Simulation summary

With HSE06-D3(BJ) on r²SCAN+rVV10 geometries, we obtain for a bilayer of GaSe-type GaInS2 (S-In-Ga-S from the bottom) on GaSe sliding from AbbA BaaB to AbbA CbbC stacking (sites lettered from the bottom, anions in capitals, strained to a common lattice) (remark: not checked against measurements) a change in the electrostatic potential step (vacuum above minus below) of 13.7 mV and a switchable 2D polarization (half the magnitude of the change in the vertical dipole per area) of 0.061 pC/m.

Calculations on a bilayer of SnSSe (Se-Sn-S from the bottom) on GaSe sliding from AbbA BaC to AbbA CbA stacking (atomic planes listed from the bottom, A/B/C for anions, layers strained to share one in-plane unit cell) with HSE06-D3(BJ) on r²SCAN+rVV10 geometries (remark: not checked against measurements) yield a change in the electrostatic potential step (vacuum above minus below) of 19.5 mV and a switchable 2D polarization (half the magnitude of the change in the vertical dipole per area) of 0.086 pC/m.

With HSE06-D3(BJ) on r²SCAN+rVV10 geometries, we obtain for a bilayer of GaSe-type Ga2SeTe (Te-Ga-Ga-Se from the bottom) on ZrSe2 sliding from AbC AbbA to AbC BccB stacking (atomic planes listed from the bottom, A/B/C for anions, layers strained to share one in-plane unit cell) (remark: not checked against measurements) a change in the electrostatic potential step (vacuum above minus below) of -59.2 mV and a switchable 2D polarization (half the magnitude of the change in the vertical dipole per area) of 0.262 pC/m.

Calculations on WSSe bilayer sliding from AbA BcB to AbA CaC stacking, lower layer Se-W-S and upper layer S-W-Se from the bottom (-4% equibiaxial strain, bottom-up stacking notation, uppercase anions) with HSE06-D3(BJ) on r²SCAN+rVV10 geometries (remark: not checked against measurements) yield a change in the electrostatic potential step (vacuum above minus below) of 93.7 mV and a switchable 2D polarization (half the magnitude of the change in the vertical dipole per area) of 0.415 pC/m.